Computed values

In2GeS (I-42d)
functional: r²SCAN+rVV10
lattice thermal conductivity along a at 300 K by the Boltzmann equation in r2SCAN: 8.55 W/(m K)
lattice thermal conductivity along b at 300 K by the Boltzmann equation in r2SCAN: 8.55 W/(m K)
lattice thermal conductivity along c at 300 K by the Boltzmann equation in r2SCAN: 7.91 W/(m K)
free path beyond which half of the heat is carried at 300 K by the Boltzmann equation in r2SCAN: 115.8 nm
mean lattice thermal conductivity with one isotope of each element at 300 K by the Boltzmann equation in r2SCAN: 8.44 W/(m K)
share of the heat-carrying phonons' scattering that is by four-phonon collisions at 300 K by the Boltzmann equation in r2SCAN: 23.6 %

ScSbO4 (P21/c)
functional: DFT (r2SCAN)
lattice thermal conductivity along a at 300 K by the Boltzmann equation in r2SCAN: 23.02 W/(m K)
lattice thermal conductivity along b at 300 K by the Boltzmann equation in r2SCAN: 19.92 W/(m K)
lattice thermal conductivity along c at 300 K by the Boltzmann equation in r2SCAN: 23.09 W/(m K)
free path beyond which half of the heat is carried at 300 K by the Boltzmann equation in r2SCAN: 68.0 nm
mean lattice thermal conductivity with one isotope of each element at 300 K by the Boltzmann equation in r2SCAN: 21.33 W/(m K)
share of the heat-carrying phonons' scattering that is by four-phonon collisions at 300 K by the Boltzmann equation in r2SCAN: 3.0 %

TlCu3In6SiTe13 (P1)
functional: r²SCAN+rVV10
lattice thermal conductivity along a at 300 K by the Boltzmann equation in r2SCAN: 0.71 W/(m K)
lattice thermal conductivity along b at 300 K by the Boltzmann equation in r2SCAN: 0.71 W/(m K)
lattice thermal conductivity along c at 300 K by the Boltzmann equation in r2SCAN: 0.76 W/(m K)
free path beyond which half of the heat is carried at 300 K by the Boltzmann equation in r2SCAN: 86.6 nm
mean lattice thermal conductivity with one isotope of each element at 300 K by the Boltzmann equation in r2SCAN: 0.72 W/(m K)
share of the heat-carrying phonons' scattering that is by four-phonon collisions at 300 K by the Boltzmann equation in r2SCAN: 15.0 %

Al2SeO6 (Pnnm)
functional: DFT (r2SCAN)
lattice thermal conductivity along a at 300 K by the Boltzmann equation in r2SCAN: 22.65 W/(m K)
lattice thermal conductivity along b at 300 K by the Boltzmann equation in r2SCAN: 30.23 W/(m K)
lattice thermal conductivity along c at 300 K by the Boltzmann equation in r2SCAN: 28.28 W/(m K)
free path beyond which half of the heat is carried at 300 K by the Boltzmann equation in r2SCAN: 70.1 nm
mean lattice thermal conductivity with one isotope of each element at 300 K by the Boltzmann equation in r2SCAN: 27.65 W/(m K)
share of the heat-carrying phonons' scattering that is by four-phonon collisions at 300 K by the Boltzmann equation in r2SCAN: 1.7 %